DFT results

Task: estimate the r2SCAN+rVV10 result for C1 I2 Sc2 (P-3c1).
Answer: theoretical density 5.00 g/cm³, energy relative to competing phases 30 meV/atom and atomisation energy per atom 4.91 eV/atom